Simulation summary

Tl2PbO4 (No. 227) / r²SCAN / mean net atomic charge of Tl from Bader analysis: 1.56 e / mean net atomic charge of Pb from Bader analysis: 1.38 e / mean net atomic charge of O from Bader analysis: -1.12 e
EuMgPb (No. 62) / r²SCAN / elastic shear modulus: 26.7 GPa / modulus of elasticity: 65.0 GPa / transverse contraction ratio: 0.22 / crystallographic density Dx: 7.29 g/cc / bulk modulus B: 37.5 GPa / universal anisotropy index A^U: 0.44